DFT results

Compound; Symmetry; System; Theory; Remark; Result; lab value
YTeH; P-6m2, no. 187; -; PBEsol; -; atomic volume 19 Å^3/atom; -
Sc3GeTe2; Immm, no. 71; -; r2SCAN; -; "crystallographic density Dx 5.316 g/cm3; average nearest-neighbor distance 2.789 Å; length of lattice vector a 4.058 Å; length of lattice vector b 5.734 Å; length of lattice vector c 12.42 Å; mean bond length between the Ge site and its 6 nearest neighbours 2.753 Å"; -
Mg2Rh; C2/c; -; PET-OMAD-S (machine-learned potential); -; "arithmetic mean of the Voigt and Reuss shear moduli 27.35 GPa; Hill Young's modulus EH 74.17 GPa; ν (Hill average) 0.356; polycrystalline longitudinal sound velocity 4.865 km/s; S-wave velocity of the polycrystalline material 2.300 km/s; Debye temperature derived from elastic moduli 304.4 K"; -
CoMnSrP2; I-4m2, no. 119; constrained to the SrMnIrP2 lattice; PBEsol; -; minimum optical phonon frequency ω_min at the Γ point (imaginary modes negative) 103.7 1/cm; -
GaPt2CaSr; Imm2, no. 44; -1.5% biaxial strain parallel to (010), zero out-of-plane strain; SevenNet-0 (machine-learned potential); -; minimum optical phonon frequency ω_min at the Γ point (imaginary modes negative) 57.58 1/cm; -
LaC; I-43m; -; LDA; -; calculated E_gap 0.0 eV; -
ordered CuIn0.5Ga0.5S2; I-4, no. 82; under +5.4% shear between [001] and [110]; r2SCAN; -; "strain energy per atom 8.198 meV/atom; σ_shear 2.442 GPa"; -
ordered RbLi2P0.5Sb0.5; Pmm2, no. 25; -; optPBE-vdW; -; "S-wave velocity of the polycrystalline material 2.066 km/s; Debye temperature derived from elastic moduli 228.6 K"; -
TiS3; Cmcm, no. 63; (010) plane strained biaxially by +1.5%; r²SCAN+D3(BJ); -; "length of lattice vector a 5.049 Å; length of lattice vector b 17.57 Å; length of lattice vector c 3.451 Å; crystallographic density Dx 3.126 g/cm3; average nearest-neighbor distance 2.247 Å; minimum distance from S to its nearest neighbors 2.034 Å"; unstrained TiS3 (P21/m): density 3.22 g/cm³ (pycnometry)
Ta2BaO6; P-31m, no. 162; -; SevenNet-l3i5 (machine-learned potential); -; atomic volume 16 Å^3/atom; -
Ir2BaSb2; I4/mmm, no. 139; -; PBEsol; -; bulk modulus B0 76 GPa; -
Sn2BaI6; R-3m, no. 166; -; optB88-vdW; without LO-TO splitting; top zone-centre optical mode 140 1/cm; -